Calculated properties

At the HSE06 level, Si on C's site next to interstitial C in C (space group Fd-3m) (charge +1, spin 1/2, about Cs symmetry, nucleus: C with 3 C at 1.52 to 1.53 Å and 1 Si at 1.76 Å, 4.04 Å from the atom with the most spin) shows a ¹³C Fermi contact term a of 19.7 MHz, a ¹³C anisotropic hyperfine parameter b (A∥ = a + 2b) of 2.88 MHz, a net unpaired spin inside the atomic Voronoi polyhedron of 0.022 electrons, a N_s↑ − N_s↓ in the atom's PAW sphere of 0.003 electrons and a p contribution to the site's PAW-sphere spin magnetisation of 0.014 electrons.

According to DD-PBE0 on HSE06 geometries, the Sc-Be pair (Sc_Si–Be_Si) in 4H-SiC (4H polytype, charge 0, spin 1/2, on the quasi-cubic site of Si and the quasi-cubic site of Si, about C1 symmetry, nucleus: C with 4 Si at 1.87 to 1.89 Å, 3.62 Å from the atom with the most spin) has a ¹³C Fermi contact term a of 9.25 MHz, a ¹³C anisotropic hyperfine parameter b (A∥ = a + 2b) of 2.95 MHz and a net unpaired spin inside the atomic Voronoi polyhedron of 0.027 electrons.